DFT results

tetragonal LaAuBi$_{2}$ (No. 129) by rev-vdW-DF2 → density 11.26 g/cm³, energy above competing phases 34 meV/atom, states at Fermi level 0.40 per eV per atom
orthorhombic Ca$_{3}$AlSb$_{3}$ (100) (No. 62) by the study of adsorption in HSE06 (starting from r2SCAN+rVV10's structures) → adsorption energy of S by HSE06 -0.88 eV